Computed values

bare Cu(111) surface, reaction Et2S → C4H9S* + H* (by C-H scission; Et2S = diethyl sulfide), surface cell area 0.88 nm²; optB88-vdW//r2SCAN+rVV10 (remark: not checked against measurements); reaction energy (from the separated reactants to the adsorbed products, with the surface annealed): -0.19 eV
CH2C(a) → CH2(a) + C(a) on the iridium (211) surface; r2SCAN+rVV10//rev-vdW-DF2 (remark: not checked against measurements); reaction energy (each species adsorbed separately): -0.09 eV